Crystal, Functional, Interface energy per unit area [J m⁻²]
Ru2Si in contact with Ge (111), r²SCAN, 0.637
PdCoO2 on Ge(110), r²SCAN, -1.53
Zr5Si3 in contact with InGaAs2 (001), r²SCAN, 0.0292
Ni2Si on BAs(110), r²SCAN, 1.89
SrGe in contact with Si (111), r²SCAN, 0.301
Pt in contact with InGaAs2 (001), r²SCAN, -0.402
Mo3Si on AlGaAs2(001), r²SCAN, 1.40
NiSi2 in contact with GaP (110), r²SCAN, 1.03
NiSi in contact with InAlP2 (001), r²SCAN, 1.11
WGe2 in contact with Ge (110), r²SCAN, 1.02
LaSi in contact with AlGaAs2 (110), r²SCAN, -0.612
Ir in contact with Si (111), r²SCAN, -2.45
Bi in contact with Ga2AsSb (001), r²SCAN, 0.545
Rh in contact with AlGaSb2 (001), r²SCAN, -1.59
Pd2Si on CdTe(110), r²SCAN, 0.811
In in contact with GaP (110), r²SCAN, 0.409